When Sn2Ge2SSe3 (space group R3m) (-0.75% uniaxial strain along [11-20]) is calculated with DFT-HSE06, the average volume per atom is 24.9 A^3/atom. When Cs3RbLi2P2 (space group Pm) (-1.5% uniaxial strain along [100]) is calculated with DFT-r2SCAN, the cell parameter a is 6.467 Å, the b is 6.308 Å, the c is 7.098 Å, the ρ_calc is 3.373 g/cm3, the average nearest-neighbor distance ⟨d_NN⟩ is 3.022 Å and the shortest center-to-vertex distance in the Cs coordination polyhedron is 3.632 Å. We ran r2SCAN+rVV10 on ordered PbS0.6Se0.4 (space group R-3m) (-4.5% uniaxial strain along [0001]) and found that its strain-induced change in total energy is 8.536 meV/atom and its applied uniaxial stress (σ > 0 for tension) is -2.106 GPa. When ordered Si0.625Ge0.375 (space group P1) is calculated with Tersoff (force field), the maximum zone-centre vibrational frequency of the computational cell is 508.5 cm⁻¹ and the ΔE_mix vs. Ia-3 Si and Ia-3 Ge is 8.015 meV/atom. We ran DFT-HSE06 on β-WB (space group Cmcm) (+1.2% uniaxial strain along [010]) and found that its near-Fermi-level density of states (DOS, window half-width ≈ 0.2 eV) is 0.332 states/eV per atom, its avg. Fermi velocity v_F is 7.677 10⁵ m/s, its strain-induced change in total energy is 1.702 meV/atom and its applied uniaxial stress (σ > 0 for tension) is 4.302 GPa. We ran DFT-HSE06 on Mo5VGe2 (space group P-4m2) and found that its lowest ω_opt(Γ) (< 0 if imaginary) is 149.4 cm⁻¹. We ran LAK on Pt2VS5Se (space group P3m1) (remark: doubtful: it includes the strain energy of another functional's geometry) and found that its heat of formation is -0.60 eV/atom. When ScY2 (space group Cmcm) (on the lattice of La2Sc) is calculated with HISS (remark: doubtful: it relaxed to a cell whose proportions differ from the given one's by over 8%), the computed bandgap energy is 0.00 eV. When In3Ga2As2Sb3 (space group R3m) is calculated with DFT-PBEsol, the shear modulus (VRH average) is 25.16 GPa, the aggregate Young's modulus Y (VRH) is 64.72 GPa, the stiffness matrix element C11 is 87.29 GPa, the stiffness matrix element C12 is 34.47 GPa, the stiffness matrix element C13 is 28.71 GPa and the stiffness matrix element C33 is 96.08 GPa. We ran r2SCAN+rVV10 on CrZrGe (space group I4/mmm) and found that its computed bandgap energy is 0.00 eV. We ran DFT-r2SCAN on Al2Hg2CaBa (space group P-3m1) and found that its near-Fermi-level density of states (DOS, window half-width ≈ 0.2 eV) is 0.368 states/eV per atom. When Al2InScN4 (space group P-4m2) (+2.4% biaxial strain in the (100) plane, other dimensions held) is calculated with DFT-r2SCAN, the strain-induced change in total energy is 17.64 meV/atom and the ⟨σ_∥⟩ (tension positive) is 9.145 GPa.